First-principles data

Compound; Symmetry; Case; Theory; ⁷³Ge quadrupolar coupling constant [MHz]; Asymmetry of the EFG tensor; Site spin magnetisation (Voronoi-cell integration) [electrons]; s-projected spin magnetization within the atom's PAW sphere [electrons]; p-orbital spin population in the atom's PAW sphere [electrons]
rutile GeO₂; #136; Cr(Ge), charge -1, spin 3/2, about D2h symmetry, nucleus: Ge with 6 O at 1.84 to 1.92 Å, 2.86 Å from the atom with the most spin, mean of 2 alike; HSE; -24.5; 0.47; 0.006; 0.006; 0.002